The reaction Mn(EtCp)2 → C14H17Mn* + H* (by C-H scission, on the surface's metal atoms; Mn(EtCp)2 = bis(ethylcyclopentadienyl)manganese) on pristine TiN(100) (A = 1.16 nm², P = 10 Pa) was studied in transition-state theory on rev-vdW-DF2//r²SCAN+rVV10 (remark: this method missed its lab check on sticking probabilities; crowded by its periodic images; the gas's spin state is unsure; with estimated vibrations), where its log10 of the reaction probability per collision (250 °C) equals 0.0.